Within r2SCAN, Bi2IrNaO6 (P21/c) is found to have an average Bader volume per Na atom of 8.0 Å^3, an average Bader volume per Bi atom of 18.6 Å^3, an average Bader volume per Ir atom of 11.3 Å^3 and an average Bader volume per O atom of 13.3 Å^3.
Li4Be3(PO4)3I (P-43n) was studied in r2SCAN, where its average Bader volume per Li atom equals 3.3 Å^3, its average Bader volume per Be atom equals 1.3 Å^3, its average Bader volume per P atom equals 2.7 Å^3, its average Bader volume per O atom equals 16.0 Å^3 and its average Bader volume per I atom equals 53.7 Å^3.